First-principles data

Cd_Ga at the (111) CTB in gallium(III) antimonide (F-43m, No. 216) (a rotation twin, charge -1) was studied in PBEsol on r2SCAN geometries (remark: not checked against measurements), where its segregation energy (on the site nearest the fault plane, negative if bound, from the side of the polar fault on which the guest's energy is lower) equals -0.002 eV.